DFT results

According to r²SCAN+rVV10//rev-vdW-DF2, the reaction CH3CH(CH3)NC(CH2)NC(CH3)CH3* → CH3CH(CH3)NC(CH2)NC(CH2)CH3* + H* on Al/Cu-terminated η2-CuAl(001) (axes b < c < a) (remark: the same calculation in rev-vdW-DF2 missed its lab check; the barrier may be far too high, as the path may not begin at the reactant's lowest pose) has a reaction barrier measured from the adsorbed reactant of 0.88 eV.

At the r²SCAN+rVV10//rev-vdW-DF2 level, the dissociation of adsorbed WOF4 into adsorbed WOF3 and F on H-covered, Si-terminated tetragonal WSi2(112) (7.2 H nm⁻²) (1.24 nm² cell) (remark: the same calculation in rev-vdW-DF2 missed its lab check on clean surfaces' barriers; the barrier may be too high, as the path starts above the reactants' lowest state; the layer rearranges into a higher form than its reference, and a lower one may exist) shows a reaction barrier measured from the adsorbed reactant of 0.76 eV.

According to RPBE//rev-vdW-DF2, the reaction N2H4* → 2 NH2* on Ru(0001) precovered with 5.9 Cl per nm² (1.02 nm² cell) has a reaction barrier measured from the adsorbed reactant of 0.54 eV, an Ea of the reverse step, with the products adsorbed apart as the reference of 1.55 eV and a change in apparent activation energy relative to the clean surface, both measured from the gas phase of 0.14 eV.

According to r²SCAN+rVV10//rev-vdW-DF2, the reaction CH2C(C)O* → CHC(C)O* + H* on Al/Ru-terminated RuAl(110) (remark: the same calculation in rev-vdW-DF2 missed its lab check; the slab's lower magnetic state isn't used) has a reaction barrier measured from the adsorbed reactant of 1.14 eV.

According to optB88-vdW//rev-vdW-DF2, the reaction Pt(CH3)2(CO)2* → Pt(CH3)2(CO)* + CO* on Si-terminated PtSi(011) (axes b < a < c) precovered with 15.8 Si per nm² (1.58 nm² cell) (remark: the same calculation in rev-vdW-DF2 missed its lab check on clean surfaces' barriers; the surface itself rearranges; the search may have missed a lower arrangement of the layer) has a reaction barrier measured from the adsorbed reactant of 0.49 eV, a transition-state level on the energy profile, with the gas-phase reactant as zero of -0.84 eV and a change in apparent activation energy relative to the clean surface, both measured from the gas phase of -0.01 eV.

According to RPBE//rev-vdW-DF2, the reaction Zr(CH3CH(CH2)CH3)Cl3* → Zr(CH3C(CH2)CH3)Cl3* + H* on Al-terminated D023-ZrAl3(110) (remark: the barrier may be too low, as DFT didn't follow the whole path) has a reaction barrier measured from the adsorbed reactant of 0.48 eV.

At the r²SCAN+rVV10//rev-vdW-DF2 level, the reaction Ir(EtCp)(CO)2* → Ir(cyclo[C(CHCH3)CHCHCHCH])(CO)2* + H* on Ir(111) (remark: the same calculation in rev-vdW-DF2 missed its lab check; an adsorbate's ring lies on the surface, and has nearly left its metal) shows a reaction barrier measured from the adsorbed reactant of 0.61 eV.

At the rev-vdW-DF2 level, the Al(C2H5)3* → Al(C2H5)2* + C2H5* step on a mixed Al/Ir-terminated IrAl(110) slab carrying 9.8 co-adsorbed F per nm² (1.02 nm² cell) (remark: this method missed its lab check on clean surfaces' barriers; the surface itself rearranges; an adsorbed state may be short-lived; it may split as it lands; the layer has a lower arrangement that the search missed; the saddle has no imaginary mode on a rigid slab; the search may have missed a lower arrangement of the layer; may include a further rebuilding of the surface) shows a reaction barrier measured from the adsorbed reactant of 0.00 eV.

According to optB88-vdW//rev-vdW-DF2, CH3CH2OH* → CH3CH2O* + H* on Cp-precovered Rh(111) (1.9 Cp/nm²) (1.57 nm² cell) (remark: the same calculation in rev-vdW-DF2 missed its lab check on clean surfaces' barriers) has a reaction barrier measured from the adsorbed reactant of 0.67 eV and an Ea of the reverse step, with the products adsorbed apart as the reference of 0.80 eV.

At the rev-vdW-DF2 level, the reaction CH2CCH* → CH2C* + CH* on Mo/Si-terminated tetragonal MoSi2(110) (remark: this method missed its lab check) shows a reaction barrier measured from the adsorbed reactant of 1.42 eV.

According to r²SCAN+rVV10//rev-vdW-DF2, the reaction Al(iPr-amd)I* → Al(iPr-amd)* + I* on Al/Cu-terminated θ-CuAl2(101) (iPr-amd: N,N'-diisopropylacetamidinate) (remark: the same calculation in rev-vdW-DF2 missed its lab check; the top lies below the separated reactants or products) has a reaction barrier measured from the adsorbed reactant of 0.05 eV.

According to RPBE//rev-vdW-DF2, *SiH2N(C(CH3)(NCH3))(CH3) → *Me-amd + *SiH2 on CoSi2(110) (Co/Si-term.) (Me-amd: N,N'-dimethylacetamidinate) has a reaction barrier measured from the adsorbed reactant of 0.29 eV.

At the optB88-vdW//rev-vdW-DF2 level, the reaction Si2Cl6* → SiCl2SiCl3* + Cl* on Ni-terminated δ-Ni2Si(100) (axes b < a < c) precovered with 3.8 Cl per nm² (1.05 nm² cell) (remark: the same calculation in rev-vdW-DF2 missed its lab check on clean surfaces' barriers; the layer rearranges into a higher form than its reference, and a lower one may exist; DFT didn't follow the whole path) shows a reaction barrier measured from the adsorbed reactant of 0.61 eV.

At the RPBE//rev-vdW-DF2 level, the step Mo((CH3)3CN)2(N(CH3)2)2* ⟶ Mo(CH3C(CH2)(CH3)N)((CH3)3CN)(N(CH3)2)2* + H* over Mo(110) bearing 5.7 × 10¹⁴ CH3 cm⁻² (1.75 nm² cell) (remark: getting through the layer probably has a higher barrier; the reactant is unbound in this method, so this means little) shows a reaction barrier measured from the adsorbed reactant of 4.88 eV.

According to r²SCAN+rVV10//rev-vdW-DF2, H elimination from adsorbed SiH2I2 to adsorbed SiHI2 on Si-terminated IrSi(011) (lattice axes b < a < c) carrying 7.6 preadsorbed Si/nm² (1.57 nm² cell) (remark: the same calculation in rev-vdW-DF2 missed its lab check on clean surfaces' barriers) has a reaction barrier measured from the adsorbed reactant of 0.17 eV, an Ea of the reverse step, with the products adsorbed apart as the reference of 2.82 eV and a transition-state level on the energy profile, with the gas-phase reactant as zero of -0.46 eV.

According to rev-vdW-DF2, the dissociation of adsorbed SiClOCH3 into adsorbed CH3O and SiCl on Si-terminated ZrSi2(021) (lattice parameters c < a < b) (remark: this method missed its lab check; the barrier may be too low, as DFT didn't follow the whole path) has a reaction barrier measured from the adsorbed reactant of 0.54 eV.

At the r²SCAN+rVV10//rev-vdW-DF2 level, the reaction Ti(C6H6)2* → Ti(cyclo[CCHCHCHCHCH])(C6H6)* + H* on Si/Ti-terminated Ti5Si3(0001) (remark: the same calculation in rev-vdW-DF2 missed its lab check; run without spin, with rev-vdW-DF2's change with spin added; the program warned about an electronic state) shows a reaction barrier measured from the adsorbed reactant of 0.12 eV and a transition-state level on the energy profile, with the gas-phase reactant as zero of -2.57 eV.

At the optB88-vdW//rev-vdW-DF2 level, the reaction HF* → F* + H* on Al-terminated Al3Ti(110) precovered with 15.0 F per nm² (1.4 nm² cell) (remark: the same calculation in rev-vdW-DF2 missed its lab check on clean surfaces' barriers; the surface itself rearranges; the layer rearranges into a lower form than its reference; the layer has a lower arrangement that the search missed; the barrier may be too high, as the path starts above the reactants' lowest state; counts from the reactant's rearranged layer; the top may be too high, as its layer is in a higher form than the reactant's; may include a further rebuilding of the surface; a lower path, on which other bonds change too, may exist; the saddle is mainly another motion than the bond's breaking) shows a reaction barrier measured from the adsorbed reactant of 1.56 eV.

According to r²SCAN+rVV10//rev-vdW-DF2, the reaction AlH3(N(CH3)3)* → AlH3* + N(CH3)3* on Al-terminated Al3Ta(110) precovered with 15.1 F per nm² (1.4 nm² cell) (remark: the same calculation in rev-vdW-DF2 missed its lab check on clean surfaces' barriers; the surface itself rearranges; the layer rearranges into a lower form than its reference; an adsorbed state may be short-lived; the layer has a lower arrangement that the search missed; counts from the reactant's rearranged layer; the top may be too high, as its layer is in a higher form than the reactant's; the search may have missed a lower arrangement of the layer; may include a further rebuilding of the surface; only an estimate, as no saddle converged) has a reaction barrier measured from the adsorbed reactant of 0.76 eV.

At the rev-vdW-DF2 level, the H-loss step CH3CHCHC* → CH3CCHC* + H* on the ScSi(010) slab (Sc/Si-terminated, bulk cell edges c < a < b) (remark: this method missed its lab check) shows a reaction barrier measured from the adsorbed reactant of 0.75 eV.

According to r²SCAN+rVV10//rev-vdW-DF2, the elementary reaction cyclo[CH2CH2CH2CHCH]_ads → cyclo[CH2CH2CHCHCH]_ads + H_ads over Ni/Si-terminated NiSi(010) (axis setting b < a < c) (remark: the same calculation in rev-vdW-DF2 missed its lab check; the saddle has no imaginary mode on a rigid slab; the barrier may be too low, as DFT didn't follow the whole path) has a reaction barrier measured from the adsorbed reactant of 1.21 eV and a transition-state level on the energy profile, with the gas-phase reactant as zero of -1.10 eV.

According to rev-vdW-DF2, the reaction cyclo[CH2CH2CH2CHCH]* → cyclo[CH2CH2CHCHCH]* + H* on Mo/N-terminated β-Mo2N(001) (remark: this method missed its lab check) has a reaction barrier measured from the adsorbed reactant of 0.26 eV and a transition-state level on the energy profile, with the gas-phase reactant as zero of -1.40 eV.

According to r²SCAN+rVV10//rev-vdW-DF2, the surface reaction CHCHCHCC_ads → CHCHCC_ads + CH_ads on Ni2Al3(10-11), Al termination (remark: the same calculation in rev-vdW-DF2 missed its lab check) has a reaction barrier measured from the adsorbed reactant of 1.55 eV.

According to rev-vdW-DF2, the reaction SiH3CH3* → CH3* + SiH3* on Si-terminated MnP-type RhSi(011) (axes b < a < c) precovered with 20.2 Rh per nm² (1.58 nm² cell) (remark: this method missed its lab check on clean surfaces' barriers; it may split as it lands; the path may rise further; only an estimate, as no saddle converged; further bonds break past the saddle) has a reaction barrier measured from the adsorbed reactant of 0.03 eV.

At the optB88-vdW//rev-vdW-DF2 level, the reaction Ti(N(CH3)2)3(Cp)* → Ti(N(CH3)2)2(Cp)* + N(CH3)2* on Si-terminated C54-TiSi2(111) precovered with 2.8 (Cp) per nm² (1.82 nm² cell) (remark: the same calculation in rev-vdW-DF2 missed its lab check on clean surfaces' barriers) shows a reaction barrier measured from the adsorbed reactant of 1.33 eV and a transition-state level on the energy profile, with the gas-phase reactant as zero of 0.38 eV.

At the r²SCAN+rVV10//rev-vdW-DF2 level, the surface reaction CHOH(a) → HCO(a) + H(a) on the Si termination of HfSi(210) (unit cell axes b < c < a) (remark: the same calculation in rev-vdW-DF2 missed its lab check) shows a reaction barrier measured from the adsorbed reactant of 0.82 eV.

At the rev-vdW-DF2 level, NHN(ads) → N2(ads) + H(ads) on the Pt(111) surface (remark: this method missed its lab check; the saddle is mainly another motion than the bond's breaking) shows a reaction barrier measured from the adsorbed reactant of 0.76 eV.

According to RPBE//rev-vdW-DF2, the surface reaction Ni(CO)* ⟶ Ni* + CO* over Si-terminated NiSi2 (111) bearing 10.4 Si per nm² of precoverage (1.15 nm² cell) (remark: the surface itself rearranges) has a reaction barrier measured from the adsorbed reactant of 1.44 eV and an Ea of the reverse step, with the products adsorbed apart as the reference of 0.34 eV.

At the r²SCAN+rVV10//rev-vdW-DF2 level, the dissociation of Si3H8* into SiH3SiHSiH3* and H* on the Si-terminated TaSi2(10-12) surface precovered with 11.8 Si atoms/nm² (1.53 nm² cell) (remark: the same calculation in rev-vdW-DF2 missed its lab check on clean surfaces' barriers) shows a reaction barrier measured from the adsorbed reactant of 0.43 eV, an Ea of the reverse step, with the products adsorbed apart as the reference of 1.90 eV and a transition-state level on the energy profile, with the gas-phase reactant as zero of -0.18 eV.

According to rev-vdW-DF2, splitting of chemisorbed SiBrCl into adsorbed SiBr and a chlorine adatom on Si-terminated Mo5Si3(110) (remark: this method missed its lab check) has a reaction barrier measured from the adsorbed reactant of 0.76 eV.

According to optB88-vdW//rev-vdW-DF2, the reaction CH2NH2* → CH2NH* + H* on Al-terminated NiAl(100) (remark: the same calculation in rev-vdW-DF2 missed its lab check) has a reaction barrier measured from the adsorbed reactant of 0.91 eV.

At the r²SCAN+rVV10//rev-vdW-DF2 level, C–O bond scission in cyclo[CH(O)CHCHCHCH]* to give C5H5* and O* on Cu(111) (remark: the same calculation in rev-vdW-DF2 missed its lab check) shows a reaction barrier measured from the adsorbed reactant of 0.52 eV.